With WC, we obtain for K2YO6I in Fm-3m, #225 a theoretical VBM–CBM gap of 2.5 eV.